crystal	symmetry	system	method	remark	isotropic hyperfine parameter a(⁶⁹Ga) [MHz]	Ga-69 dipolar hyperfine constant A_dip (A∥ = A_iso + 2A_dip) [MHz]
α-GaN	-	O_N-Vac_Ga, charge 0, spin 1, about Cs symmetry, nucleus: Ga with 4 N at 1.88 to 1.99 Å, 4.68 Å from the atom with the most spin	HSE	the ground state is unsure; the isotropic part lacks core polarization	-9.27	0.66
beta-Ga2O3	-	N_O, charge 0, spin 1/2, on the O site with 3 Ga at a mean 1.87 Å, about Cs symmetry, nucleus: Ga with 5 O at 1.95 to 2.11 Å and 1 N at 1.96 Å, 1.96 Å from the atom with the most spin	HSE	the isotropic part lacks core polarization	-111	1.99
indium gallium zinc oxide InGaZnO4	#10	Ir_Ga, Ga and Zn ordered in rows, charge +1, spin 1/2, about Cs symmetry, nucleus: Ga with 5 O at 1.85 to 2.20 Å, 3.43 Å from the atom with the most spin, mean of 2 alike	r2SCAN on HSE06 geometries	the isotropic part lacks core polarization; in a test radical the isotropic part was over 25% off the all-electron value	112	6.42